Simulation summary

We ran rev-vdW-DF2 on CHCHC(O)CHCCHC(ads) → CCHC(O)CHCCHC(ads) + H(ads) on the Ru(0001) surface and found that its breaking C-H bond distance at the TS is 1.60 Å, its ν_imag of the transition state (magnitude, slab frozen) is 801 1/cm, its net Bader charge on the adsorbate in the activated complex is -1.70 e and its ΔZPE‡ (forward) is -0.11 eV.